{"compound": "amorphous HfO2 with 6.7×10¹⁴ OH/cm²", "system": "reaction [C8H17O3P]* + HfCl4 → Cl* + [C8H17O3P]HfCl3* at a full inhibitor layer of octylphosphonic acid (bound by OctPO3H2 + OH* → PC8H17O3* + H* + H2O; 5.0 per nm²), 1.19 nm² cell, gas at 10 Pa", "method": "transition-state theory on optB88-vdW//r2SCAN+rVV10", "remark": "not checked against measurements; one patch of a glass that a learned potential made; the product can fall back, so it assumes a further step that takes 1 s; the reference layer relaxed to a lower form; the top may be a constrained point on the way into the layer; with estimated vibrations", "base-10 logarithm of the per-site net rate in s⁻¹ at 150 °C, assuming no competing reactions": -22.6, "base-10 logarithm of the per-site net rate in s⁻¹ at 250 °C, assuming no competing reactions": -21.0, "base-10 logarithm of the per-site net rate in s⁻¹ at 350 °C, assuming no competing reactions": -19.9}